HgCd4S5 [Cm, No. 8] was studied in DFT-PBE, where its length of lattice vector a equals 7.276 Å, its lattice constant b equals 4.201 Å and its lattice parameter c equals 17.30 Å.
NaCl-type BaS was studied in DFT-PBEsol, where its length of lattice vector a equals 6.344 Å. Experiment gives BaS (Fm-3m) a = 6.39 Å (rock salt).
Within DFT-PBEsol, HfWO4 [Cmmm] is found to have a length of lattice vector a of 6.770 Å, a lattice constant b of 6.946 Å, a lattice parameter c of 3.019 Å, a ρ_calc of 9.975 g/cc, an avg. NN distance rNN of 2.025 Å and a separation of the closest pair of atoms of 1.997 Å.
La2Y2Lu2O9 [P3m1] was studied in DFT-PBE, where its length of lattice vector a equals 3.743 Å and its lattice parameter c equals 17.88 Å.